crystal; case; functional; remark; initial-state Zn 1s binding energy relative to the average for zinc in the defect-free film [eV]; initial-state chemical shift of the Zn 1s XPS binding energy from the same atom's defect-free value [eV]
amorphous 2:3:1 indium-gallium-zinc oxide; "Zn atom (with a share of the trapped electrons; neighbours O at 1.94, 1.99 and 2.00 Å; nearest metal In at 2.82 Å; 3.69 Å from the defect) at interstitial H (charge -1; as a hydroxyl; nearest metals Ga at 2.5 Å, In at 2.7 Å, In at 2.8 Å, In at 3.0 Å and Ga at 3.0 Å)"; r²SCAN; "not checked against measurements; a learned potential made the glass; it may ionize in a larger cell; metals trap two of the electrons, and in HSE06 such forms are almost never as stable as charge +1; without the cell's charged background, about 0.2 eV higher per unit of positive charge; with the core hole its sign may differ"; 0.32; 0.77
a-In-Zn-O (cation ratio In:Zn = 1:2); "Zn atom (bonded to 5 O; 3.63 Å from the defect) at interstitial H (charge +1; as a hydroxyl; nearest metals Zn at 2.5 Å, In at 2.6 Å, Zn at 2.6 Å, Zn at 2.6 Å and In at 3.0 Å)"; r²SCAN; "not checked against measurements; a learned potential made the glass; includes a lasting rearrangement of the glass; without the cell's charged background, about 0.2 eV higher per unit of positive charge; with the core hole its sign may differ"; 0.15; -0.07
a-Ga-Zn-O (cation ratio Ga:Zn = 1:2); "Zn atom (bonded to 4 O; 3.50 Å from the defect) at interstitial H (charge -1; as H on metal; nearest metals Zn at 1.7 Å, Zn at 1.7 Å, Zn at 2.6 Å, Ga at 2.7 Å and Zn at 2.7 Å)"; r²SCAN; "not checked against measurements; a learned potential made the glass; usually not the lowest form at this charge; without the cell's charged background, about 0.2 eV higher per unit of positive charge; with the core hole its sign may differ"; -0.17; -0.10
amorphous Ga-Zn oxide (Ga:Zn = 2:1); "Zn atom (with a share of the trapped electrons; neighbours O at 1.91, 2.00 and 2.35 Å; nearest metal Zn at 2.31 Å; 2.58 Å from the defect) at interstitial H (charge -1; as a hydroxyl; nearest metals Ga at 2.5 Å, Zn at 2.5 Å, Zn at 2.5 Å, Zn at 2.6 Å and Ga at 2.7 Å)"; r²SCAN; "not checked against measurements; a learned potential made the glass; metals trap two of the electrons; includes a lasting rearrangement of the glass; without the cell's charged background, about 0.2 eV higher per unit of positive charge; with the core hole its sign may differ"; 0.13; 0.18
amorphous In-Ga-Zn oxide (In:Ga:Zn = 3:1:2); "Zn atom (bonded to 5 O; 3.74 Å from the defect) at an O vacancy (charge 0; the missing O was bonded to 4 In; nearest metals In at 2.0 Å, In at 2.1 Å, In at 2.2 Å, In at 2.6 Å and Ga at 3.5 Å)"; r²SCAN; "not checked against measurements; a learned potential made the glass; includes a lasting rearrangement of the glass; with the core hole its sign may differ"; -0.01; 0.15
amorphous 3:2:1 indium-gallium-zinc oxide; "Zn atom (bonded to 4 O; 3.39 Å from the defect) at interstitial H (charge -1; as H on metal; nearest metals In at 1.8 Å, Ga at 2.0 Å, Zn at 2.0 Å, Ga at 2.8 Å and Ga at 3.1 Å)"; r²SCAN; "not checked against measurements; a learned potential made the glass; usually not the lowest form at this charge; without the cell's charged background, about 0.2 eV higher per unit of positive charge; with the core hole its sign may differ"; 0.44; 0.23
a-Ga-Zn-O (cation ratio Ga:Zn = 1:5); "Zn atom (bonded to 4 O; 2.20 Å from the defect) at an O vacancy (charge +2; the missing O was bonded to 2 Ga and 1 Zn; nearest metals Ga at 1.9 Å, Zn at 2.2 Å, Zn at 3.3 Å, Zn at 3.5 Å and Zn at 3.5 Å)"; r²SCAN; "not checked against measurements; a learned potential made the glass; includes a lasting rearrangement of the glass; without the cell's charged background, about 0.2 eV higher per unit of positive charge; with the core hole its sign may differ"; 0.39; 0.03
amorphous 1:4:1 indium-gallium-zinc oxide; "Zn atom (bonded to 5 O; 3.35 Å from the defect) at interstitial H (charge -1; as H on metal; nearest metals Ga at 1.6 Å, Ga at 1.6 Å, Ga at 2.5 Å, Ga at 3.1 Å and Ga at 3.3 Å)"; r²SCAN; "not checked against measurements; a learned potential made the glass; usually not the lowest form at this charge; includes a lasting rearrangement of the glass; without the cell's charged background, about 0.2 eV higher per unit of positive charge; with the core hole its sign may differ"; -0.27; 0.27
a-InGaZnO4 (cooling rate 3 K/ps); "Zn atom (bonded to 4 O; to 5 O without the defect; 2.33 Å from the defect) at an O vacancy (charge 0; the missing O was bonded to 2 In and 2 Zn; nearest metals In at 1.9 Å, In at 1.9 Å, Zn at 2.2 Å, Zn at 2.3 Å and Ga at 3.4 Å)"; r²SCAN; "not checked against measurements; a learned potential made the glass; with the core hole its sign may differ"; 0.17; 0.62
a-Ga-Zn-O (cation ratio Ga:Zn = 5:1); "Zn atom (bonded to 4 O; 3.65 Å from the defect) at an O vacancy holding one H (charge +1; as H on metal; the missing O was bonded to 3 Ga; nearest metals Ga at 1.8 Å, Ga at 2.3 Å, Ga at 3.1 Å, Zn at 3.1 Å and Ga at 3.5 Å)"; r²SCAN; "not checked against measurements; a learned potential made the glass; without the cell's charged background, about 0.2 eV higher per unit of positive charge; with the core hole its sign may differ"; -0.07; 0.00
a-In-Zn-O (cation ratio In:Zn = 1:3); "Zn atom (neighbours O at 1.93, 1.94 and 1.96 Å; H at 1.68 Å; nearest metal Zn at 2.70 Å; 1.68 Å from the defect) at interstitial H (charge -1; as H on metal; nearest metals Zn at 1.7 Å, In at 1.9 Å, Zn at 2.2 Å, In at 2.5 Å and Zn at 2.9 Å)"; r²SCAN; "not checked against measurements; a learned potential made the glass; usually not the lowest form at this charge; without the cell's charged background, about 0.2 eV higher per unit of positive charge; with the core hole its sign may differ"; 0.34; -0.47
amorphous 2:1:3 indium-gallium-zinc oxide; "Zn atom (with a share of the trapped electrons; neighbours O at 1.94, 1.97 and 2.35 Å; nearest metal Ga at 2.39 Å; 3.24 Å from the defect) at an O vacancy holding one H (charge -1; as H on metal; the missing O was bonded to 1 In and 3 Zn; nearest metals Zn at 2.0 Å, Zn at 2.2 Å, In at 2.2 Å, Zn at 2.4 Å and Zn at 3.2 Å)"; r²SCAN; "not checked against measurements; a learned potential made the glass; it may ionize in a larger cell; metals trap two of the electrons, and in HSE06 such forms are almost never as stable as charge +1; without the cell's charged background, about 0.2 eV higher per unit of positive charge; with the core hole its sign may differ"; 0.64; 0.17
a-Ga-Zn-O (cation ratio Ga:Zn = 1:1); "Zn atom (bonded to 4 O; 2.93 Å from the defect) at an O vacancy holding one H (charge -1; as H on metal; the missing O was bonded to 2 Ga and 1 Zn; nearest metals Ga at 1.2 Å, Ga at 1.7 Å, Zn at 2.7 Å, Ga at 3.5 Å and Zn at 3.6 Å)"; r²SCAN; "not checked against measurements; a learned potential made the glass; metals trap two of the electrons; without the cell's charged background, about 0.2 eV higher per unit of positive charge; with the core hole its sign may differ"; -0.32; -0.14
a-In-Zn-O (cation ratio In:Zn = 1:1); "Zn atom (bonded to 4 O; 3.96 Å from the defect) at an O vacancy (charge +2; the missing O was bonded to 4 In; nearest metals In at 1.7 Å, In at 2.5 Å, In at 2.7 Å, In at 2.7 Å and Zn at 3.5 Å)"; r²SCAN; "not checked against measurements; a learned potential made the glass; the structure isn't a minimum in HSE06; without the cell's charged background, about 0.2 eV higher per unit of positive charge; with the core hole its sign may differ"; 0.39; 0.24
a-In-Zn-O (cation ratio In:Zn = 1:5); "Zn atom (bonded to 4 O; 3.90 Å from the defect) at an O vacancy (charge 0; the missing O was bonded to 4 Zn; nearest metals Zn at 1.7 Å, Zn at 1.8 Å, Zn at 1.9 Å, Zn at 2.1 Å and Zn at 3.2 Å)"; r²SCAN; "not checked against measurements; a learned potential made the glass; it may ionize in a larger cell; with the core hole its sign may differ"; -0.02; 0.01
amorphous 5:1:6 indium-gallium-zinc oxide; "Zn atom (bonded to 4 O; to 5 O without the defect; 2.53 Å from the defect) at an O vacancy (charge +2; the missing O was bonded to 4 Zn; nearest metals Zn at 2.5 Å, Zn at 2.6 Å, Zn at 2.6 Å, Zn at 2.9 Å and Zn at 3.0 Å)"; r²SCAN; "not checked against measurements; a learned potential made the glass; without the cell's charged background, about 0.2 eV higher per unit of positive charge; with the core hole its sign may differ"; 0.40; 0.42
amorphous 1:1:4 indium-gallium-zinc oxide; "Zn atom (bonded to 4 O; 3.40 Å from the defect) at an O vacancy holding one H (charge +1; as H on metal; the missing O was bonded to 1 Ga and 2 Zn; nearest metals Ga at 1.8 Å, Zn at 2.1 Å, Zn at 2.8 Å, Zn at 3.2 Å and Zn at 3.3 Å)"; r²SCAN; "not checked against measurements; a learned potential made the glass; without the cell's charged background, about 0.2 eV higher per unit of positive charge; with the core hole its sign may differ"; 0.06; 0.08
amorphous 1:3:6 indium-gallium-zinc oxide; "Zn atom (bonded to 4 O and 1 H; to 4 O without the defect; 2.22 Å from the defect) at an O vacancy with one H 4.0 Å away (charge -1; as H on metal; the missing O was bonded to 2 Ga and 2 Zn; the metals nearest to the vacant site are Ga at 1.3 Å, Zn at 1.8 Å, Zn at 2.0 Å, Zn at 3.1 Å and Ga at 3.6 Å)"; r²SCAN; "not checked against measurements; a learned potential made the glass; metals trap two of the electrons, and in HSE06 such forms are almost never as stable as charge +1; includes a lasting rearrangement of the glass; without the cell's charged background, about 0.2 eV higher per unit of positive charge; with the core hole its sign may differ"; -0.05; -0.02
amorphous 5:1:3 indium-gallium-zinc oxide; "Zn atom (bonded to 4 O; 2.57 Å from the defect) at an O vacancy holding two H (charge +2; as one H on metal and a hydroxyl; the missing O was bonded to 2 In, 1 Ga and 1 Zn; nearest metals In at 2.2 Å, Zn at 2.2 Å, In at 2.3 Å, Ga at 2.3 Å and In at 3.4 Å)"; r²SCAN; "not checked against measurements; a learned potential made the glass; without the cell's charged background, about 0.2 eV higher per unit of positive charge; with the core hole its sign may differ"; 0.02; 0.28
amorphous 4:1:1 indium-gallium-zinc oxide; "Zn atom (bonded to 4 O; 3.46 Å from the defect) at an O vacancy (charge +2; the missing O was bonded to 2 In, 1 Ga and 1 Zn; nearest metals Zn at 2.2 Å, Ga at 2.3 Å, In at 2.5 Å, In at 2.5 Å and Ga at 3.2 Å)"; r²SCAN; "not checked against measurements; a learned potential made the glass; includes a lasting rearrangement of the glass; without the cell's charged background, about 0.2 eV higher per unit of positive charge; with the core hole its sign may differ"; -0.33; -0.03
amorphous In-Ga-Zn oxide (In:Ga:Zn = 2:1:2); "Zn atom (bonded to 4 O; 3.62 Å from the defect) at an O vacancy holding one H (charge -1; as H on metal; the missing O was bonded to 1 In, 1 Ga and 1 Zn; nearest metals Ga at 1.8 Å, Zn at 1.9 Å, Zn at 2.5 Å, In at 2.7 Å and Ga at 3.6 Å)"; r²SCAN; "not checked against measurements; a learned potential made the glass; it may ionize in a larger cell; metals trap two of the electrons, and in HSE06 such forms are almost never as stable as charge +1; without the cell's charged background, about 0.2 eV higher per unit of positive charge; with the core hole its sign may differ"; -0.49; -0.04
amorphous 3:1:1 indium-gallium-zinc oxide; "Zn atom (bonded to 3 O; 3.97 Å from the defect) at an O vacancy holding one H (charge +1; as H on metal; the missing O was bonded to 2 In and 2 Zn; nearest metals Zn at 1.9 Å, Zn at 1.9 Å, In at 2.1 Å, In at 2.5 Å and Zn at 3.7 Å)"; r²SCAN; "not checked against measurements; a learned potential made the glass; without the cell's charged background, about 0.2 eV higher per unit of positive charge; with the core hole its sign may differ"; 0.96; 0.00
amorphous 10:1:1 indium-gallium-zinc oxide; "Zn atom (bonded to 4 O; 3.64 Å from the defect) at interstitial H (charge -1; as H on metal; nearest metals In at 1.9 Å, In at 2.0 Å, Zn at 2.5 Å, In at 3.0 Å and In at 3.6 Å)"; r²SCAN; "not checked against measurements; a learned potential made the glass; usually not the lowest form at this charge; without the cell's charged background, about 0.2 eV higher per unit of positive charge; with the core hole its sign may differ"; 0.19; -0.13
a-In-Zn-O (cation ratio In:Zn = 2:1); "Zn atom (bonded to 4 O; 3.26 Å from the defect) at an O vacancy (charge +2; the missing O was bonded to 3 In; nearest metals In at 2.1 Å, In at 2.5 Å, In at 2.8 Å, Zn at 3.0 Å and Zn at 3.3 Å)"; r²SCAN; "not checked against measurements; a learned potential made the glass; includes a lasting rearrangement of the glass; without the cell's charged background, about 0.2 eV higher per unit of positive charge; with the core hole its sign may differ"; -0.32; -0.02